DFT results

triclinic AlSn4Ta3O13 [P1, no. 1] | r2SCAN with independent particles and G0W0's gap, where absorption reaches 1 per μm (remark: by direct transitions alone, 0.57 eV above the indirect gap) | photon energy at which absorption reaches 1 per μm 2.89 eV
orthorhombic GaOBr [Pmmn, no. 59] | DFT-r2SCAN | net moment 0.00 μB per atom